Benchmark for Sn(SeO3)2 (P21/c)

Density. Calculations give 4.28 g/cm³ with DFT (PBE), 4.71 g/cm³ with r2SCAN+rVV10, 4.57 g/cm³ with r2SCAN meta-GGA, 4.469 g/cm³ with HSE06 hybrid DFT and 4.567 g/cm³ with DFT (PBEsol). Measurements give 4.68 g/cm³ (β, monoclinic, single crystal, calculated from X-ray cell).